Computed values

Formula; Space group; System; Theory; Remark; Result
TaNiAl2; I4/mmm; at 3 GPa; PBE; -; "DOS within ~0.2 eV of EF 0.788 states/eV per atom; average band velocity magnitude at EF 2.738 10⁵ m/s"
beta′-NbRu; -; at 10 gigapascals; PBE; doubtful: the average over energy may be far from the value at the Fermi level itself, and can even change the other way; DOS within ~0.2 eV of EF 1.116 states/eV per atom
tetragonal FeCo2Ni; No. 123; -; r²SCAN; -; "DOS within ~0.2 eV of EF 0.743 states/eV per atom; spin polarization around the Fermi energy -60.07 %; maximum local spin moment 2.944 μ_B"
InS; Fm-3m; -; PBEsol+SOC; -; "DOS within ~0.2 eV of EF 0.513 states/eV per atom; average band velocity magnitude at EF 7.530 10⁵ m/s"